Simulation summary

formula & case & method & remark & offset of the highest occupied level from that of the polar Pca2_1 film, aligned at the anions [eV] & CBM relative to the polar Pca21 film's CBM, anion-aligned [eV] \\
\hline
monoclinic P21/c HfO2 with 3.12% cation-site Be doping and 1.56% of O sites vacant for charge compensation & in-plane cell vectors of the polar phase's (111) plane scaled by -2% biaxial strain, own orientation of lowest energy, one special quasi-random Hf31BeO63 cell & HSE06 on r2SCAN+rVV10 geometries & not checked against measurements; the monoclinic phase is strongly distorted & -0.07 & 0.45 \\